DFT results

Calculations on a complex of phosphorus-site nitrogen and phosphorus-site oxygen in gallium(III) phosphide (charge +1, Cs symmetry, local vibrational mode: the 6th highest of 6, in a phonon gap) with r2SCAN meta-GGA (remark: its lab check passed, but had no case like this) yield a change in harmonic vibrational frequency upon ¹⁸O labeling of the ¹⁶O atom of the defect of -9.6 1/cm. With r2SCAN meta-GGA, we obtain for B on Ga's site next to Sn on Ga's site in wurtzite GaN [P63mc] (charge +1, C1 symmetry, local vibrational mode: the 4th highest of 7, mainly a stretch of N-B, in a phonon gap) (remark: its lab check passed, but had no case like this) a ¹¹B→¹⁰B isotope shift of the harmonic frequency for the defect's B atom of 5.2 1/cm and a harmonic ¹⁴N → ¹⁵N isotope shift for an N atom 1.70 Å from the defect B atom of -6.7 1/cm. Calculations on a complex of magnesium-site boron and magnesium-site scandium in magnesia (charge +2, Cs symmetry, local vibrational mode: the highest of 4) with r2SCAN meta-GGA (remark: its lab check passed, but had no case like this) yield a ¹¹B→¹⁰B isotope shift of the harmonic frequency for the defect's B atom of 41.9 1/cm. With r2SCAN meta-GGA, we obtain for interstitial H in rhombohedral LaAlO3 [R-3c] (charge -1, Ci symmetry, local vibrational mode: the 3rd highest of 3) a harmonic frequency shift on replacing the defect's hydrogen with deuterium of -286.9 1/cm and a ν(H)/ν(D) (harmonic, H → D at the defect) of 1.354. Calculations on a nitrogen antisite on the aluminum site in aluminium nitride (charge +3, Cs symmetry, local vibrational mode: the 2nd highest of 2) with r2SCAN meta-GGA yield a harmonic wavenumber shift Δν for ¹⁵N-for-¹⁴N substitution at the defect's nitrogen atom of -22.5 1/cm. With r2SCAN meta-GGA, we obtain for a complex of zinc-site lithium and zinc-site silicon in zinc(II) oxide (charge +1, Cs symmetry, local vibrational mode: the 7th highest of 8 found about its light atoms, in a phonon gap) (remark: its lab check passed, but had no case like this; further local modes may be missing) a harmonic isotopic shift on replacing ¹⁶O with ¹⁸O at a site 1.66 Å from the defect's Si of -1.6 1/cm. Calculations on oxygen-site carbon in ferroelectric orthorhombic hafnium dioxide (charge +1, at a 4-fold site of O, C1 symmetry, local vibrational mode: the only one, mainly a stretch of O-C) with r2SCAN meta-GGA (remark: its lab check passed, but had no case like this) yield a harmonic isotope shift ν(¹³C) − ν(¹²C) for substitution of the defect C atom of -22.3 1/cm and a harmonic isotopic shift on replacing ¹⁶O with ¹⁸O at a site 1.46 Å from the defect's C of -17.4 1/cm. With r2SCAN meta-GGA, we obtain for F on O's site next to interstitial H in cubic Sc2O3 [Ia-3] (charge -1, C1 symmetry, local vibrational mode: the 2nd highest of 3) a harmonic frequency shift on replacing the defect's hydrogen with deuterium of -350.5 1/cm and a ν(H)/ν(D) (harmonic, H → D at the defect) of 1.389. Calculations on a complex of hafnium-site gallium and hafnium-site silicon in ordered Hf0.5Zr0.5O2 [Pc, no. 7] (polar orthorhombic phase, Hf and Zr in alternate (001) planes, charge -1, C1 symmetry, local vibrational mode: the 3rd highest of 3) with r2SCAN meta-GGA (remark: its lab check passed, but had no case like this) yield a ²⁸Si→³⁰Si isotope shift of the harmonic frequency for the defect's Si atom of -10.6 1/cm and a harmonic isotopic shift on replacing ¹⁶O with ¹⁸O at a site 1.66 Å from the defect's Si of -14.0 1/cm. Calculations on a complex of nitrogen-site carbon and a nitrogen vacancy defect in boron nitride [F-43m, no. 216] (charge +1, Cs symmetry, local vibrational mode: the only one, mainly a stretch of B-C) with r2SCAN meta-GGA (remark: may lie within the host's longitudinal optical band) yield a harmonic isotope shift ν(¹³C) − ν(¹²C) for substitution of the defect C atom of -20.6 1/cm and a harmonic isotope shift for ¹¹B → ¹⁰B at a B atom 1.49 Å from the defect's C of 26.5 1/cm. With r2SCAN meta-GGA, we obtain for Al on Si's site next to interstitial O in 4H-SiC [P63mc] (4H polytype, charge 0, Cs symmetry, local vibrational mode: the highest of 2, mainly a stretch of C-O) a change in harmonic vibrational frequency upon ¹⁸O labeling of the ¹⁶O atom of the defect of -29.7 1/cm and a ¹²C→¹³C isotope shift of the harmonic frequency for one C atom 1.38 Å from the defect's O of -25.7 1/cm. With r2SCAN meta-GGA, we obtain for a complex of oxygen-site nitrogen and yttrium-site silicon in bixbyite yttrium(III) oxide (charge -2, C1 symmetry, local vibrational mode: the 2nd highest of 3, mainly a stretch of O-Si) (remark: its lab check passed, but had no case like this) a ²⁸Si→³⁰Si isotope shift of the harmonic frequency for the defect's Si atom of -6.5 1/cm and a harmonic isotopic shift on replacing ¹⁶O with ¹⁸O at a site 1.73 Å from the defect's Si of -22.0 1/cm. Calculations on a complex of selenium-site chlorine and zinc-site lithium in zinc(II) selenide (charge 0, C3v symmetry, local vibrational mode: the highest of 2, 2-fold degenerate) with r2SCAN meta-GGA yield a Δω_harm (⁷Li → ⁶Li at the defect) of 27.9 1/cm. With r2SCAN meta-GGA, we obtain for a complex of indium-site magnesium and a phosphorus antisite on the indium site in indium(III) phosphide (charge -1, C1 symmetry, local vibrational mode: the 14th highest of 14 found about its light atoms, in a phonon gap) (remark: its lab check passed, but had no case like this; further local modes may be missing) a Δω_harm (²⁴Mg → ²⁶Mg at the defect Mg) of -2.2 1/cm. With r2SCAN meta-GGA, we obtain for C on S's site next to Cl on S's site in 2H-MoS2 [P63/mmc] (2H polytype, at the measured lattice, charge +1, C3v symmetry, local vibrational mode: the highest of 2) a harmonic isotope shift ν(¹³C) − ν(¹²C) for substitution of the defect C atom of -22.4 1/cm. With r2SCAN meta-GGA, we obtain for a complex of a substitutional nitrogen impurity and a monovacancy in germanium (at the measured lattice, charge -3, C3v symmetry, local vibrational mode: the only one, 2-fold degenerate) (remark: a nearby empty level may soften the modes too much) a harmonic wavenumber shift Δν for ¹⁵N-for-¹⁴N substitution at the defect's nitrogen atom of -16.9 1/cm. With r2SCAN meta-GGA, we obtain for N on Se's site next to a vacancy of Se in 2H-WSe2 [P63/mmc] (2H polytype, at the measured lattice, charge 0, C1 but nearly C3v symmetry, local vibrational mode: the 2nd highest of 3) a harmonic wavenumber shift Δν for ¹⁵N-for-¹⁴N substitution at the defect's nitrogen atom of -22.7 1/cm. Calculations on a complex of gallium-site aluminum and an oxygen self-interstitial in beta-gallia [C2/m, no. 12] (charge 0, at a 6-fold site of Ga and a 3-fold site of O, C1 symmetry, local vibrational mode: the only one, mainly a stretch of O-O) with r2SCAN meta-GGA (remark: its lab check passed, but had no case like this) yield a change in harmonic vibrational frequency upon ¹⁸O labeling of the ¹⁶O atom of the defect of -27.1 1/cm and a change in harmonic vibrational wavenumber when one ¹⁶O located 1.45 Å from the defect's oxygen is replaced by ¹⁸O of -28.4 1/cm. Calculations on Mg on Ga's site next to interstitial H in zinc-blende GaAs [F-43m] (charge 0, Cs symmetry, local vibrational mode: the 2nd highest of 5) with r2SCAN meta-GGA (remark: the cell may be too small; less sure, as it changed much with one k-point) yield a harmonic frequency shift on replacing the defect's hydrogen with deuterium of -160.6 1/cm, a ν(H)/ν(D) (harmonic, H → D at the defect) of 1.348 and a Δω_harm (²⁴Mg → ²⁶Mg at the defect Mg) of -1.3 1/cm. With r2SCAN meta-GGA, we obtain for a complex of arsenic-site carbon and an interstitial hydrogen atom in c-boron monoarsenide (charge -1, C3v symmetry, local vibrational mode: the 7th highest of 7 found about its light atoms, 2-fold degenerate, in a phonon gap) (remark: its lab check passed, but had no case like this; further local modes may be missing) a harmonic isotope shift ν(¹³C) − ν(¹²C) for substitution of the defect C atom of -5.1 1/cm. Calculations on a complex of zirconium-site silicon and zirconium-site silicon in monoclinic zirconium oxide (charge 0, C1 symmetry, local vibrational mode: the highest of 3) with r2SCAN meta-GGA (remark: its lab check passed, but had no case like this) yield a harmonic isotope shift for ²⁸Si → ³⁰Si at both Si atoms of the defect of -12.8 1/cm. With r2SCAN meta-GGA, we obtain for Al on La's site next to interstitial H in hexagonal La2O3 [P-3m1] (charge -1, Cs symmetry, local vibrational mode: the 3rd highest of 7) a harmonic isotopic shift on replacing ¹⁶O with ¹⁸O at a site 1.78 Å from the defect's Al of -2.4 1/cm. Calculations on a complex of oxygen-site fluorine and an interstitial hydrogen atom in hexagonal germanium oxide (charge 0, C1 symmetry, local vibrational mode: the highest of 3, mainly a stretch of Ge-H) with r2SCAN meta-GGA yield a harmonic frequency shift on replacing the defect's hydrogen with deuterium of -675.8 1/cm and a ν(H)/ν(D) (harmonic, H → D at the defect) of 1.405. With r2SCAN meta-GGA, we obtain for C on S's site next to a vacancy of W in 2H-WS2 [P63/mmc] (2H polytype, at the measured lattice, charge -2, C1 symmetry, local vibrational mode: the 4th highest of 4, mostly of atoms other than the defect's C, in a phonon gap) (remark: its lab check passed, but had no case like this) a harmonic isotope shift ν(¹³C) − ν(¹²C) for substitution of the defect C atom of -0.4 1/cm.